DFT results

crystal & symmetry & system & theory & result \\
\hline
tetragonal CoPtNi$_2$Si$_4$ (cobalt platinum nickel silicide) & I4mm, no. 107 & +2.4% biaxial strain in the (001) plane & mTASK & density of states within about 0.2 eV of the Fermi level 0.252 states/eV per atom \\
orthorhombic Cd$_3$HgSeS$_3$ & Imm2, no. 44 & - & Stillinger-Weber (force field) & volume 25.6 Å³/atom \\